Calculated properties

With a mean-field microkinetic model on rev-vdW-DF2 (worse than guessing on published processes), we obtain for Ni deposited on Ni(111) by thermal ALD, precursor Ni(Me-amd)2, first co-reactant O<sub>2</sub>, second co-reactant CH<sub>3</sub>OH (doses: 10 Pa for 2 s then 100 Pa for 10 s then 100 Pa for 10 s, with 5 s purges, Me-amd: N,N'-dimethylacetamidinate) (remark: this model missed its lab check; may miss an oxide, with no Hubbard U; the model has no sink for the precursor's carbon, so any that stays limits growth; saturation is unsure, as dense layers rebuild the surface; no growth of Ni, with solid NiO favoured; that may be false, as this functional puts deposition too far uphill) a net areal density of Ni atoms added per cycle at 100 °C of 0.00 atoms/nm².
Calculations on thermal ALD of NiSi on Ni/Si-terminated NiSi(010) (axes b < a < c) from Ni(iPr-amd)2, then Si2Cl6, then H2 (doses: 10 Pa for 2 s then 100 Pa for 10 s then 100 Pa for 10 s, with 5 s purges, iPr-amd: N,N'-diisopropylacetamidinate) with a mean-field microkinetic model on optB88-vdW//rev-vdW-DF2 (worse than guessing on published processes) (remark: this model missed its lab check; growth from the precursor alone may be false; the precursor already loosens a ligand as it lands; the model has no sink for the precursor's carbon, so any that stays limits growth; saturation is unsure, as dense layers rebuild the surface; self-limited growth, with solid Si3N4 favoured) yield a net areal density of Ni atoms added per cycle at 400 °C of 0.83 atoms/nm² and a net areal density of Si atoms added per cycle at 400 °C of 0.65 atoms/nm².
Calculations on NiSi<sub>2</sub>-on-NiSi<sub>2</sub>(111) thermal ALD (Si-terminated starting surface, Ni(PF<sub>3</sub>)<sub>4</sub> pulse then SiH<sub>3</sub>CH<sub>3</sub> pulse) (doses: 10 Pa for 2 s then 100 Pa for 10 s, with 5 s purges) with a mean-field microkinetic model on r2SCAN+rVV10//rev-vdW-DF2 (worse than guessing on published processes) (remark: this model missed its lab check; saturation is unsure, as dense layers rebuild the surface; no growth of NiSi2; that may be false, as this functional puts deposition too far uphill) yield a net areal density of Ni atoms added per cycle at 100 °C of 0.00 atoms/nm², a net areal density of Si atoms added per cycle at 100 °C of 0.00 atoms/nm², a net areal density of Ni atoms added per cycle at 200 °C of 0.00 atoms/nm² and a net areal density of Si atoms added per cycle at 200 °C of 0.00 atoms/nm².